Computed values

Calculations on an O atom (in C5H8O2; bonded to H and C; accepting an H bond from O, donating an H bond to O) of reacted acetylacetone (enol) (inserted into a surface Si-Si bond) on Si(100)-(2×1) with one OH and one H coadsorbed on each dimer in a non-alternating arrangement along the row (coverage 0.85 × 10¹⁴ cm⁻²) with r2SCAN on r2SCAN+rVV10 geometries (remark: other products may be lower) yield a Q_Bader of O (ground state) of -1.25 e, an O Bader charge (core-hole state, incl. hole charge) of -0.75 e and an extra electrons in the adsorbate's Bader volumes with the core hole relative to the ground state (overestimate of charge transfer) of 0.20.

With optB88-vdW//r2SCAN+rVV10, we obtain for tetrakis(tert-butoxo)hafnium adsorbed on a full inhibitor layer of acetic acid (bound by AcOH + OH* → C2H3O2* + H2O; 3.4 per nm²), less one molecule per cell, on amorphous SiO2 with 4.1×10¹⁴ OH/cm² (simulation cell cross-section 1.45 nm²) (remark: not checked against measurements; one patch of a glass that a learned potential made; the slab has a lower form) a molecular adsorption energy, E(surface + molecule) − E(surface) − E(molecule) of -1.45 eV.

With r2SCAN+rVV10, we obtain for a rearranged form of bare β-Ga2O3(010), after replacing 0.7 O per nm² by 2 F each (1.37 nm² cell) (remark: a rebuilt layer, which a real surface needn't reach) a mean QTAIM (Bader) atomic charge of added F bonded to 2 Ga of -0.76 e and a mean F-Ga bond distance for added F coordinated to 2 Ga of 1.968 Å.

Calculations on AlBrI(a) → AlI(a) + Br(a) on the Al-terminated (110) face of Al3Ti with harmonic transition-state theory on r2SCAN+rVV10//rev-vdW-DF2 (remark: the same calculation in rev-vdW-DF2 missed its lab check on barriers) yield a log₁₀ of the forward rate constant kf (s⁻¹) at 200 °C of 8.5, a log₁₀ of the forward rate constant kf (s⁻¹) at 300 °C of 9.2, a log₁₀ of the forward rate constant kf (s⁻¹) at 400 °C of 9.7 and a log₁₀(k_−1/s⁻¹), reverse step, per site with θ = 1 for each reacting adsorbate, T = 300 °C of 12.1.

With DD-r2SCAN, we obtain for a vacancy of O next to a vacancy of O in monoclinic HfO2 (space group P21/c) (in its lowest form at each charge) (remark: the supercell may bias an open shell's anisotropy; not checked against measurements) a lowest eigenvalue of the elastic dipole tensor in charge state -1, with the Fermi level at the VBM (positive for lattice expansion) of -7.6 eV, an intermediate principal value of the elastic dipole tensor (positive = expansive) for charge state -1, Fermi level at the VBM of -5.1 eV and a P1 in the -1 charge state for EF = Ev (elastic dipole principal values ordered P1 ≥ P2 ≥ P3, positive for dilatation of the crystal) of 3.5 eV.

Calculations on the aqueous cleavage of the Ge-Cl bond of Ge(OH)3-Cl by water (3 further explicit waters, in pure water, associative path) with ωB97M-V/C-PCM//B3LYP-D4 (remark: this method missed its lab check) yield a free energy of activation ΔG_act (25 °C, max. rise from reactants or any prior minimum) of 27.3 kJ mol⁻¹ and a per-bond log10 TST rate (rate in s⁻¹) in water alone at T = 25 °C of 8.0.

With LAK on r2SCAN geometries, we obtain for an In atom (neighbours O at 2.05, 2.13, 2.16, 2.19 and 2.22 Å; nearest metal Zn at 3.05 Å; 3.3 Å from the defect) at interstitial H (charge 0; as H on metal; nearest metals Zn at 1.7 Å, In at 2.2 Å, Zn at 2.3 Å, Zn at 2.7 Å and In at 3.2 Å) in amorphous In-Zn-O with In:Zn = 1:2 (remark: a learned potential made the glass; the structure isn't a minimum in HSE06; this form is never the stable one in HSE06) a local s spin magnetization inside the PAW sphere of -0.001 electrons, an atomic p spin population (PAW sphere) of -0.002 electrons and a d-orbital spin population in the atom's PAW sphere of 0.000 electrons.

Calculations on the gas-phase dissociation BBr3(PMe3)⁺ → BBr2(PMe3)⁺ + Br with ωB97M-V//ωB97X-D3(BJ) (remark: not checked against measurements) yield a 0 K dissociation energy of 0.50 eV.